Calculated properties

Formula	Case	Functional	Remark	Minimum bond distance r_min(Hf–O) [Å]	Largest bond length d(Hf–O) [Å]	Hafnium–oxygen bond distance to the adsorbate [Å]
hydroxyl-covered m-HfO2(-111) with terminal OH at 2.3/nm², bridging OH at 2.3/nm² and H2O at 2.3/nm²	surface Hf atom (bonded to 6 O, and to O of the adsorbate; 1.9 Å below the adsorbate-free surface's top heavy atom) beside the adsorbed product of the step O-H* + Ti(OiPr)4 → O-Ti(OiPr)3* + iPrOH, θ = 0.76 nm⁻²	r²SCAN+rVV10	the product may have lower forms	2.01	2.28	2.16